Q: What does LDA give for Mo(V)^{×} in hexagonal VMoS2Se2 [#187] (24 atoms/cell)?
A: The net spin magnetization integrated over the cell is 0.000 Bohr magnetons and the highest spin moment of any atom is 0.000 Bohr magnetons.

Task: estimate the PBE+D3(BJ) result for In(Ge) (site 2 of 2) in alpha-Ge3N4 (1 in every 12 substituted) (remark: doubtful).
Answer: net spin magnetization integrated over the cell 0.000 Bohr magnetons and highest spin moment of any atom 0.001 Bohr magnetons

Q: What does PBEsol give for Hg substituting for Al in Sc2AlN3 [Immm] (under -1.5% of biaxial strain in the (001) plane ({110} on the underlying cubic axes), 1 in 5) (remark: doubtful)?
A: The net spin magnetization integrated over the cell is 0.300 Bohr magnetons and the highest spin moment of any atom is 0.044 Bohr magnetons.

Task: estimate the PBEsol result for N substituting for O (site 3 of 5) in TaNbO5 [Pm] (20% N) (remark: doubtful: the moment doesn't fit the electron count, so bands are partly filled on this k-mesh).
Answer: net spin magnetization integrated over the cell 0.786 Bohr magnetons and highest spin moment of any atom 0.405 Bohr magnetons

Task: estimate the HSE06 result for F(O) (next to 3 Ca and 3 Sr) in trigonal CaSr2O3 [#164] (-2.4% (0001) biaxial strain ({111} of the parent cubic lattice), 1 out of 12 replaced) (remark: doubtful).
Answer: net spin magnetization integrated over the cell 0.500 Bohr magnetons and highest spin moment of any atom 0.023 Bohr magnetons

Task: estimate the vdW-DF-cx result for I(Se) (site 1 of 2) in trigonal HfSeS [#164] (1 in every 16 substituted) (remark: doubtful).
Answer: net spin magnetization integrated over the cell 0.272 Bohr magnetons and highest spin moment of any atom 0.047 Bohr magnetons

Q: What does LDA give for V(N)^{×} (site 1 of 4) in rhombohedral Al5ScN6 [#146] (24 atoms/cell) (remark: doubtful)?
A: The net spin magnetization integrated over the cell is 0.418 Bohr magnetons and the highest spin moment of any atom is 0.021 Bohr magnetons.

Q: What does r2SCAN give for a neutral P vacancy (site 2 of 4) in In5P4As [Cm] (30-atom cell) (remark: doubtful)?
A: The net spin magnetization integrated over the cell is 0.331 Bohr magnetons and the highest spin moment of any atom is 0.043 Bohr magnetons.